With optB88-vdW, we obtain for Zn2AsBr (R3m) (remark: without LO-TO splitting) a highest zone-center phonon of 266 cm⁻¹. With r²SCAN, we obtain for ordered Zr0.25Hf0.75Si (Pm) a density of states within about 0.4 eV of the Fermi level of 0.255 states/eV per atom and an energy relative to the Cmc21 order with 40% unlike pairs of 0.092 meV/atom. Calculations on ordered AlAs0.25Sb0.75 (P3m1) with GGA-PBE yield a formation energy of -0.21 eV per atom. With DFT-LDA, we obtain for Pb2SnTiO6 (P4mm) (-3% uniaxial strain along [100]) a calculated smallest direct gap of 2.052 eV. With HSE03, we obtain for Ba2HfTiO6 (Pmm2) (at 3 GPa) a calculated band gap of 3.67 eV. As measured, BaHf0.5Ti0.5O3 (alloy, amorphous) has an optical gap of 4.6 eV (film, spectroscopic ellipsometry). Calculations on wurtzite ZnS with GW (G₀W₀@PBE) yield a calculated band gap of 3.17 eV. Experiment gives ZnS (P63mc) a band gap of 3.91 eV (2H, 2 K, gap at Gamma). Calculations on MoCoNiCu (I-4m2) with DFT-LDA yield a density of states within about 0.2 eV of the Fermi level of 0.804 states/eV per atom and a mean Fermi velocity of 2.768 10⁵ m/s. With r²SCAN, we obtain for ZrVN2 (R-3m) (at 6 GPa) a volume of 10.2 Å³ per atom. Calculations on MoP (F-43m) with PET-OMat-S (machine-learned potential) yield an energy relative to the WC type structure of 892.0 meV/atom. Calculations on Ga2PSb (R3m) with GGA-PBEsol yield a density of states within about 0.2 eV of the Fermi level of 0.036 states/eV per atom. Calculations on alpha-Ta with BLYP yield a density of states within about 0.2 eV of the Fermi level of 1.433 states/eV per atom and a mean Fermi velocity of 5.725 10⁵ m/s. Calculations on HfGeZr2S8 (C222) with GGA-PBE yield a density of 3.904 g/cm³, a mean distance to the nearest neighbour of 2.470 Å, a lattice constant a of 7.104 Å, a lattice constant b of 11.68 Å, a lattice constant c of 7.071 Å and a mean distance from the Ge site to its 6 nearest neighbours of 2.454 Å. Calculations on Pd3Au3Sn2 (Amm2) (constrained to the Co3Au3Sn2 lattice) with GGA-PBEsol yield a calculated band gap of 0.00 eV. With PET-OMAD-S (machine-learned potential), we obtain for ordered Sn0.5Ge0.5Sc2Te4 (C222) (+1% isotropic strain within the (001) plane) an energy relative to the unstrained cell of 1.587 meV/atom and a mean in-plane stress, positive in tension of 0.869 GPa. With PW91, we obtain for rock-salt PbTe a formation energy of -0.41 eV per atom. Experiment gives it a formation enthalpy of -69.5 kJ/mol, or -0.36 eV/atom. With GGA-PBE, we obtain for LiAg3Rh2O6 (C2/m) a volume of 12.7 Å³ per atom.